With r2SCAN, we obtain for Y2Cu3In5 (space group Ibam, orthorhombic) a PDOS(E_F) of yttrium 4d orbitals per eV per atom of Y of 0.78, a PDOS(E_F) of copper 3d orbitals per eV per atom of Cu of 0.088, a PDOS(E_F) of indium 5s orbitals per eV per atom of In of 0.042 and a PDOS(E_F) of indium 5p orbitals per eV per atom of In of 0.28.
Calculations on LaCu2GaSn (space group P4/nmm, tetragonal) with r2SCAN yield a PDOS(E_F) of lanthanum 5d orbitals per eV per atom of La of 0.71, a PDOS(E_F) of lanthanum 4f orbitals per eV per atom of La of 0.086, a PDOS(E_F) of copper 3d orbitals per eV per atom of Cu of 0.11, a PDOS(E_F) of gallium 4s orbitals per eV per atom of Ga of 0.041, a PDOS(E_F) of gallium 4p orbitals per eV per atom of Ga of 0.38 and a PDOS(E_F) of tin 5s orbitals per eV per atom of Sn of 0.028.
With r2SCAN, we obtain for La2Ag4InGa3 (space group P-4m2, tetragonal) a PDOS(E_F) of gallium 4p orbitals per eV per atom of Ga of 0.71.
Calculations on Ir2MoAl (space group P4/mmm) with r2SCAN yield a PDOS(E_F) of iridium 5d orbitals per eV per atom of Ir of 0.18, a PDOS(E_F) of molybdenum 4d orbitals per eV per atom of Mo of 0.43 and a PDOS(E_F) of aluminum 3p orbitals per eV per atom of Al of 0.067.
With r²SCAN+rVV10, we obtain for In2Bi (space group Immm, orthorhombic) a PDOS(E_F) of indium 5s orbitals per eV per atom of In of 0.13, a PDOS(E_F) of indium 5p orbitals per eV per atom of In of 0.33, a PDOS(E_F) of bismuth 6s orbitals per eV per atom of Bi of 0.043 and a PDOS(E_F) of bismuth 6p orbitals per eV per atom of Bi of 0.52.
With r2SCAN, we obtain for Na3CeF8 (space group Pm-3m, cubic) a PDOS(E_F) of cerium 5d orbitals per eV per atom of Ce of 0.005, a PDOS(E_F) of cerium 4f orbitals per eV per atom of Ce of 0.013 and a PDOS(E_F) of fluorine 2p orbitals per eV per atom of F of 0.94.
With r2SCAN, we obtain for Ni3GeSe5 (space group P2/m, monoclinic) a PDOS(E_F) of nickel 3d orbitals per eV per atom of Ni of 0.36, a PDOS(E_F) of germanium 4s orbitals per eV per atom of Ge of 0.099, a PDOS(E_F) of germanium 4p orbitals per eV per atom of Ge of 0.17 and a PDOS(E_F) of selenium 4p orbitals per eV per atom of Se of 0.19.
With r2SCAN, we obtain for HfZr3Sb2 (space group P-4m2) a PDOS(E_F) of hafnium 5d orbitals per eV per atom of Hf of 0.73, a PDOS(E_F) of zirconium 4d orbitals per eV per atom of Zr of 0.83, a PDOS(E_F) of antimony 5s orbitals per eV per atom of Sb of 0.009 and a PDOS(E_F) of antimony 5p orbitals per eV per atom of Sb of 0.072.
Calculations on Tc2Cl8F (space group C2/m, monoclinic) with r²SCAN+rVV10 yield a PDOS(E_F) of technetium 4d orbitals per eV per atom of Tc of 1.32, a PDOS(E_F) of chlorine 3p orbitals per eV per atom of Cl of 0.52 and a PDOS(E_F) of fluorine 2p orbitals per eV per atom of F of 0.023.
With r2SCAN, we obtain for Mg5IrAu2 (space group Pbam, orthorhombic) a PDOS(E_F) of iridium 5d orbitals per eV per atom of Ir of 0.32 and a PDOS(E_F) of gold 5d orbitals per eV per atom of Au of 0.026.
Calculations on Ta6Rh5Pd (space group Immm, orthorhombic) with r2SCAN yield a PDOS(E_F) of tantalum 5d orbitals per eV per atom of Ta of 0.87, a PDOS(E_F) of rhodium 4d orbitals per eV per atom of Rh of 0.35 and a PDOS(E_F) of palladium 4d orbitals per eV per atom of Pd of 0.17.
Calculations on Sr3Ir2Sb3 (space group Cmcm, orthorhombic) with r²SCAN+rVV10 yield a PDOS(E_F) of strontium 4d orbitals per eV per atom of Sr of 0.39, a PDOS(E_F) of iridium 5d orbitals per eV per atom of Ir of 0.72, a PDOS(E_F) of antimony 5s orbitals per eV per atom of Sb of 0.029 and a PDOS(E_F) of antimony 5p orbitals per eV per atom of Sb of 0.41.
With r2SCAN, we obtain for Ir6Ga3Sn2B2 (space group P-62m, hexagonal) a PDOS(E_F) of iridium 5d orbitals per eV per atom of Ir of 0.30, a PDOS(E_F) of gallium 4s orbitals per eV per atom of Ga of 0.029, a PDOS(E_F) of gallium 4p orbitals per eV per atom of Ga of 0.14, a PDOS(E_F) of tin 5s orbitals per eV per atom of Sn of 0.029, a PDOS(E_F) of tin 5p orbitals per eV per atom of Sn of 0.18 and a PDOS(E_F) of boron 2p orbitals per eV per atom of B of 0.11.
Calculations on Hf3ZrZnGa11 (space group P4mm, tetragonal) with r2SCAN yield a PDOS(E_F) of hafnium 5d orbitals per eV per atom of Hf of 0.44, a PDOS(E_F) of zirconium 4d orbitals per eV per atom of Zr of 0.44, a PDOS(E_F) of zinc 3d orbitals per eV per atom of Zn of 0.010, a PDOS(E_F) of gallium 4s orbitals per eV per atom of Ga of 0.034 and a PDOS(E_F) of gallium 4p orbitals per eV per atom of Ga of 0.11.
With r2SCAN, we obtain for La4Rh3Ga (space group Pmm2) a PDOS(E_F) of lanthanum 5d orbitals per eV per atom of La of 0.59, a PDOS(E_F) of lanthanum 4f orbitals per eV per atom of La of 0.063, a PDOS(E_F) of rhodium 4d orbitals per eV per atom of Rh of 0.21, a PDOS(E_F) of gallium 4s orbitals per eV per atom of Ga of 0.023 and a PDOS(E_F) of gallium 4p orbitals per eV per atom of Ga of 0.62.
Calculations on MgTi2Pt4Zn (space group R-3m, rhombohedral) with r2SCAN yield a PDOS(E_F) of titanium 3d orbitals per eV per atom of Ti of 1.18, a PDOS(E_F) of platinum 5d orbitals per eV per atom of Pt of 0.40 and a PDOS(E_F) of zinc 3d orbitals per eV per atom of Zn of 0.006.
Calculations on Sr5Cd2Sb5F (space group Cmcm, orthorhombic) with r²SCAN+rVV10 yield a PDOS(E_F) of strontium 4d orbitals per eV per atom of Sr of 0.046, a PDOS(E_F) of cadmium 4d orbitals per eV per atom of Cd of 0.003, a PDOS(E_F) of antimony 5s orbitals per eV per atom of Sb of 0.006, a PDOS(E_F) of antimony 5p orbitals per eV per atom of Sb of 0.11 and a PDOS(E_F) of fluorine 2p orbitals per eV per atom of F of 0.00.
Calculations on Sr2Zn6Ge3 (space group P-62m, hexagonal) with r2SCAN yield a PDOS(E_F) of strontium 4d orbitals per eV per atom of Sr of 0.39, a PDOS(E_F) of zinc 3d orbitals per eV per atom of Zn of 0.006, a PDOS(E_F) of germanium 4s orbitals per eV per atom of Ge of 0.007 and a PDOS(E_F) of germanium 4p orbitals per eV per atom of Ge of 0.16.
With r2SCAN, we obtain for Cr5Rh6Ir (space group Immm, orthorhombic) a PDOS(E_F) of chromium 3d orbitals per eV per atom of Cr of 0.77, a PDOS(E_F) of rhodium 4d orbitals per eV per atom of Rh of 0.61 and a PDOS(E_F) of iridium 5d orbitals per eV per atom of Ir of 0.74.
With r2SCAN, we obtain for Sc3Sn2 (space group P4/mbm, tetragonal) a PDOS(E_F) of scandium 3d orbitals per eV per atom of Sc of 1.20, a PDOS(E_F) of tin 5s orbitals per eV per atom of Sn of 0.025 and a PDOS(E_F) of tin 5p orbitals per eV per atom of Sn of 0.40.
With r2SCAN, we obtain for V12Pt3Si (space group Pmmm, orthorhombic) a PDOS(E_F) of vanadium 3d orbitals per eV per atom of V of 1.29, a PDOS(E_F) of platinum 5d orbitals per eV per atom of Pt of 0.40 and a PDOS(E_F) of silicon 3p orbitals per eV per atom of Si of 0.13.
With r2SCAN, we obtain for Zr3Co3Ge3H2 (space group P-62m, hexagonal) a PDOS(E_F) of zirconium 4d orbitals per eV per atom of Zr of 0.44, a PDOS(E_F) of cobalt 3d orbitals per eV per atom of Co of 0.85, a PDOS(E_F) of germanium 4s orbitals per eV per atom of Ge of 0.019, a PDOS(E_F) of germanium 4p orbitals per eV per atom of Ge of 0.15 and a PDOS(E_F) of hydrogen 1s orbitals per eV per atom of H of 0.049.
Calculations on V7Al (space group Cmmm, orthorhombic) with r2SCAN yield a PDOS(E_F) of vanadium 3d orbitals per eV per atom of V of 1.14 and a PDOS(E_F) of aluminum 3p orbitals per eV per atom of Al of 0.27.
With r2SCAN, we obtain for CaYPd2 (space group Fm-3m, cubic) a PDOS(E_F) of calcium 3d orbitals per eV per atom of Ca of 0.34, a PDOS(E_F) of yttrium 4d orbitals per eV per atom of Y of 0.83 and a PDOS(E_F) of palladium 4d orbitals per eV per atom of Pd of 0.12.
With r2SCAN, we obtain for Ni3AuAs8 (space group R-3, rhombohedral) a PDOS(E_F) of nickel 3d orbitals per eV per atom of Ni of 0.40, a PDOS(E_F) of gold 5d orbitals per eV per atom of Au of 0.12, a PDOS(E_F) of arsenic 4s orbitals per eV per atom of As of 0.048 and a PDOS(E_F) of arsenic 4p orbitals per eV per atom of As of 0.21.
With r2SCAN, we obtain for MgPdCu4 (space group F-43m, cubic) a PDOS(E_F) of palladium 4d orbitals per eV per atom of Pd of 0.23 and a PDOS(E_F) of copper 3d orbitals per eV per atom of Cu of 0.12.
Calculations on BaSbF (space group P21/m, monoclinic) with r²SCAN+rVV10 yield a PDOS(E_F) of barium 5d orbitals per eV per atom of Ba of 0.051, a PDOS(E_F) of antimony 5s orbitals per eV per atom of Sb of 0.019, a PDOS(E_F) of antimony 5p orbitals per eV per atom of Sb of 0.18 and a PDOS(E_F) of fluorine 2p orbitals per eV per atom of F of 0.004.
With r2SCAN, we obtain for CaNiGe3 (space group I4mm, tetragonal) a PDOS(E_F) of calcium 3d orbitals per eV per atom of Ca of 0.14, a PDOS(E_F) of nickel 3d orbitals per eV per atom of Ni of 0.35, a PDOS(E_F) of germanium 4s orbitals per eV per atom of Ge of 0.045 and a PDOS(E_F) of germanium 4p orbitals per eV per atom of Ge of 0.28.
Calculations on Ca2MgAg3Sn4 (space group P-4m2, tetragonal) with r2SCAN yield a PDOS(E_F) of calcium 3d orbitals per eV per atom of Ca of 0.25, a PDOS(E_F) of silver 4d orbitals per eV per atom of Ag of 0.062, a PDOS(E_F) of tin 5s orbitals per eV per atom of Sn of 0.047 and a PDOS(E_F) of tin 5p orbitals per eV per atom of Sn of 0.50.
With r2SCAN, we obtain for MnPd2Ag (space group P4/mmm, tetragonal) a PDOS(E_F) of manganese 3d orbitals per eV per atom of Mn of 0.16, a PDOS(E_F) of palladium 4d orbitals per eV per atom of Pd of 0.14 and a PDOS(E_F) of silver 4d orbitals per eV per atom of Ag of 0.038.
With r2SCAN, we obtain for Na2U2ZrS6 (space group C2/m, monoclinic) a PDOS(E_F) of uranium 6d orbitals per eV per atom of U of 0.049, a PDOS(E_F) of uranium 5f orbitals per eV per atom of U of 0.46, a PDOS(E_F) of zirconium 4d orbitals per eV per atom of Zr of 0.086 and a PDOS(E_F) of sulfur 3p orbitals per eV per atom of S of 0.025.
Calculations on La2Ni2Te (space group P-6m2) with r²SCAN+rVV10 yield a PDOS(E_F) of lanthanum 5d orbitals per eV per atom of La of 1.04, a PDOS(E_F) of lanthanum 4f orbitals per eV per atom of La of 0.052, a PDOS(E_F) of nickel 3d orbitals per eV per atom of Ni of 0.94, a PDOS(E_F) of tellurium 5s orbitals per eV per atom of Te of 0.011 and a PDOS(E_F) of tellurium 5p orbitals per eV per atom of Te of 0.11.